Within PET-OMat-S (machine-learned potential), Ti2TaZn (space group P4/mmm) is found to have a V/N of 16.7 Å3/atom.
HgZn₃STe₃ (space group P3m1) was studied in PBEsol+U, where its V/N equals 26.7 Å3/atom.
Within r2SCAN+D3(BJ)+SOC, oxygen (space group P4₂/mnm) is found to have a maximum local spin moment of 0.829 μB and a maximum absolute local orbital moment of 0.001 μB.
InGa₂Al₃As₄Bi₂ (space group Cm) was studied in hybrid DFT (HSE06), where its calculated band gap equals 0.24 eV.